DFT results

Calculations on the second transition state in the aqueous cleavage of the Si-N bond of Si(NH2)3-NHSi(CH3)3 (a cluster model of SiCN) by acid hydrolysis with H3O⁺ (3 further explicit waters, etchant at 1 mol/L, associative path; at this point: H transfer) with ωB97M-V/SMD//B3LYP-D4 yield a Si-N Wiberg bond order (bond to the leaving group) of 0.69, an intrinsic atomic orbital charge on the central Si of 1.71 e and an intrinsic atomic orbital charge on the leaving N of -1.15 e. Calculations on TS1 for Si–N bond cleavage in Si(NH2)2(OH)–NHSiH3 (silicon nitride cluster model) by HF2⁻ in water (3 further explicit waters, etchant at 1 mol/L, associative path; at this point: Si-F forms) with ωB97M-V/SMD//B3LYP-D4 yield a Si-N Wiberg bond order (bond to the leaving group) of 0.81, an intrinsic atomic orbital charge on the central Si of 1.81 e, an intrinsic atomic orbital charge on the leaving N of -1.19 e and a Si-F Wiberg bond order (forming bond) of 0.13. Calculations on the third transition state for Si–N bond cleavage by aqueous NH2O⁻ in the silicon nitride cluster model SiF3-NHSiH3 (3 further explicit waters, etchant at 1 mol/L, associative path; at this point: Si-O forms) with ωB97M-V/SMD//B3LYP-D4 yield a Si-N Wiberg bond order (bond to the leaving group) of 0.68, an intrinsic atomic orbital charge on the central Si of 1.91 e, an intrinsic atomic orbital charge on the leaving N of -1.20 e and a Si-O Wiberg bond order (forming bond) of 0.18. Calculations on the sixth intermediate in the aqueous cleavage of the Si-N bond of Si(NH2)2F-N(SiH3)2 (a cluster model of silicon nitride) by water (helped by H3PO4) (3 further explicit waters, etchant at 1 mol/L, associative path; at this point: adduct) with ωB97M-V/SMD//B3LYP-D4 yield a Si-N Wiberg bond order (bond to the leaving group) of 0.44, an intrinsic atomic orbital charge on the central Si of 1.80 e and an intrinsic atomic orbital charge on the leaving N of -1.09 e.